First-principles data

Crystal; Symmetry; Case; Functional; Remark; Result
B2AlN3; I-4m2; (100) surface, 6.8 Å film; PBE0@PBE; -; electron affinity 3.3 eV
Hf2Si3C5; #156; point defect P_C (site 5 of 5), site fraction 1/15; PBE; doubtful: the moment doesn't fit the electron count, so bands are partly filled on this k-mesh; "net spin moment of the cell 0.842 μB; largest spin moment on one atom 0.173 μB"
shcherbinaite (vanadium pentoxide); -; two-dimensional crystal, 1-layer slab; r²SCAN+D3(BJ); -; "mean distance to the nearest neighbour 1.683 Å; height between the outermost atoms 4.316 Å; lattice constant a 3.550 Å; lattice constant b 11.23 Å"
HfMoCN; #156; -; PBEsol; -; formation energy -0.7 eV per atom
TaVC2; #123; -; PBEsol; -; "density of states within about 0.2 eV of the Fermi level 0.496 states/eV per atom; mean Fermi velocity 5.258 10⁵ m/s"
ordered Na0.5Li0.5NbO3; #146; point defect Hg_Li, site fraction 1/4; MACE-MPA-0 (machine-learned potential); -; substitution energy 3.9 eV
CsNa3O2; C2/m; (100) surface, 6.7 Å film; PBEsol; -; "mean distance to the nearest neighbour 2.384 Å; distance between the film's outermost nuclei 5.661 Å; shortest distance between two atoms 2.317 Å"
GaAl2P3; Imm2; (010) surface, 11.6 Å film; PET-OMat-S (machine-learned potential); -; surface energy 0.9 J/m²
Ag5Cu2Al5; #156; -; optB86b-vdW; -; density of states within about 0.4 eV of the Fermi level 0.355 states/eV per atom
LuIn3; Pm-3m; -; PBEsol; -; formation energy -0.4 eV per atom
(010) Mg2CdO3 surface; #71; 8.9 Å thick film; PBEsol; -; "mean distance to the nearest neighbour 2.141 Å; distance between the film's outermost nuclei 6.886 Å; shortest distance between two atoms 2.087 Å"
Al2InN3; Cmc21; C substituting for N (3-fold site), 1 in 18; PBE; -; "net spin moment of the cell 1 μB; largest spin moment on one atom 0.315 μB"